Calculated properties

Calculations on triclinic CoPdTe6 (P-1, no. 2) with r2SCAN meta-GGA yield a total DOS at the Fermi energy calculated with SOC of 0.52 per eV per atom.
Calculations on monoclinic Sr2BiIrO6 (P21/c, no. 14) with r2SCAN meta-GGA yield a total DOS at the Fermi energy calculated with SOC of 0.18 per eV per atom.
With r2SCAN meta-GGA, we obtain for tetragonal HfRuRhSn (I-4m2, no. 119) a total DOS at the Fermi energy calculated with SOC of 0.26 per eV per atom.
Calculations on pilsenite (Bi4Te3) (R-3m) with r2SCAN+rVV10 yield a total DOS at the Fermi energy calculated with SOC of 0.02 per eV per atom.
With r2SCAN+rVV10, we obtain for rhombohedral thallium bismuth ditelluride (TlBiTe2) (R-3m, no. 166) a total DOS at the Fermi energy calculated with SOC of 0.007 per eV per atom.
Calculations on orthorhombic SrLa4Bi5 (Immm, no. 71) with r2SCAN+rVV10 yield a total DOS at the Fermi energy calculated with SOC of 0.34 per eV per atom.
With r2SCAN meta-GGA, we obtain for hexagonal Li3Ca2YbPb3 (P-6m2, no. 187) a total DOS at the Fermi energy calculated with SOC of 0.66 per eV per atom.
With r2SCAN meta-GGA, we obtain for UFe5Si3 (P4/mmm) a total DOS at the Fermi energy calculated with SOC of 0.70 per eV per atom.
With r2SCAN meta-GGA, we obtain for orthorhombic EuYbPd2Pb4 (Amm2, no. 38) a total DOS at the Fermi energy calculated with SOC of 0.74 per eV per atom.
Calculations on Sc2MgBi (P4/mmm) with r2SCAN meta-GGA yield a total DOS at the Fermi energy calculated with SOC of 0.14 per eV per atom.
Calculations on tetragonal Hf5TiFe4 (P4/mmm, no. 123) with r2SCAN meta-GGA yield a total DOS at the Fermi energy calculated with SOC of 0.40 per eV per atom and a cohesive energy with SOC of 5.41 eV/atom.
With r2SCAN+rVV10, we obtain for monoclinic Ba12Pt2Bi5 (C2/m, no. 12) a total DOS at the Fermi energy calculated with SOC of 0.20 per eV per atom.
With r2SCAN+rVV10, we obtain for tetragonal Rb2IrBr2Cl4 (I4/mmm, no. 139) a total DOS at the Fermi energy calculated with SOC of 0.07 per eV per atom.
With r2SCAN+rVV10, we obtain for RbGaBiH (P3m1) a total DOS at the Fermi energy calculated with SOC of 0.005 per eV per atom.